| Compound | Symmetry | Case | Theory | Remark | Result |
|---|---|---|---|---|---|
| β-silicon nitride | - | Se substituting for N, 3-coordinate N site, mean N–Si bond length 1.73 Å, spin-only moments 1 μB (charge +2) and 0 μB (charge +1), charge +1 in a higher-lying local minimum | r2SCAN | one charge would lose its carrier to a band; such barriers missed their lab check, and real ones can be far lower | classical barrier to hole trapping by the defect in charge state +1, from configuration-coordinate curves 0.24 eV |
| monoclinic hafnia | P2₁/c | Os substituting for Hf, spin magnetic moments of 0 and 1 μB in charge states -2 and -3, respectively | DD-r2SCAN | a lower electronic state was found; one charge is never the lowest (negative U); one vibration describes it poorly; such barriers missed their lab check, and real ones can be far lower | height of the crossing point above the initial-state minimum in the configuration coordinate diagram, electron capture at q = -2 1.45 eV |
| α-quartz SiO2 | P3221 | interstitial Ir, net spin 0 μB at charge +3 and 1 μB at charge +2, in a metastable form at charge +2 | r2SCAN | a lower electronic state was found; an unsure charge correction; one charge would lose its carrier to a band; such barriers missed their lab check, and real ones can be far lower | classical barrier to hole trapping by the defect in charge state +2, from configuration-coordinate curves 0.69 eV; Marcus activation energy for hole capture by the defect in charge state +2 0.65 eV |
| 4H-silicon carbide | - | Hg substituting for Si, h configuration on the Si sublattice, M(q = -1) = 1 μ_B, M(q = -2) = 0 μ_B | HSE06 | such barriers missed their lab check, and real ones can be far lower | height of the crossing point above the initial-state minimum in the configuration coordinate diagram, electron capture at q = -1 1.23 eV; Marcus barrier for electron capture in charge state -1 1.47 eV; Marcus activation energy for hole capture by the defect in charge state -2 1.36 eV |